Task: estimate the r²SCAN molecular dynamics result for the recoil ejection of SiHF from the surface of (100)-oriented Si0.5Ge0.5 (2×1 reconstruction, starting termination of one H per dimer atom, subsequent HF uptake of 3.3 nm⁻²) (5.479 eV center-of-mass recoil of SiHF along the outward normal, with its Si atom 3.13 Å below the highest atom and 2 Si-Ge bonds to the substrate, cell area 1.22 nm², T = 0 K, one trajectory).
Answer: restoring force on SiHF at 212.54 fs 0.03 eV/Å, restoring force on SiHF at 275.54 fs 0.02 eV/Å and restoring force on SiHF at 340.04 fs 0.00 eV/Å